DFT results

When a Ga atom (bonded to 4 O at 1.82 to 1.88 Å) in a-Ga-Zn-O (cation ratio Ga:Zn = 2:1) (quenched structure 7, no defects) is calculated with LAK on r²SCAN geometries (remark: such values missed their lab check; a learned potential made the glass), the C_Q(⁷¹Ga) is 13.6 MHz.
When a Ga atom (bonded to 4 O; 3.50 Å from the defect) (the lower in coupling of 2 such) at an O vacancy holding two H (charge +2; as one H on metal and a hydroxyl; the missing O was bonded to 2 In and 1 Ga; nearest metals Ga at 1.9 Å, In at 2.7 Å, Ga at 3.0 Å, Ga at 3.2 Å and In at 3.4 Å) in a-In-Ga-O (cation ratio In:Ga = 1:2) is calculated with r2SCAN (remark: such values missed their lab check; a learned potential made the glass), the C_Q(⁷¹Ga) is 17.3 MHz and the η (EFG) is 0.45.